Calculated properties

Ba3 H2 I2 Te1 (I4mm, No. 107)
functional: r2SCAN
net spin moment: 0.00 μ_B/atom

Ca2TiTaN4 (R-3m)
functional: r2SCAN
net spin moment: 0.00 μ_B/atom

HfNi4Sn (F-43m)
functional: r2SCAN
remark: the magnetic order is undecided
net spin moment: 0.07 μ_B/atom

Ba1 H1 N1 (I4mm, No. 107)
functional: r²SCAN+rVV10
net spin moment: 0.00 μ_B/atom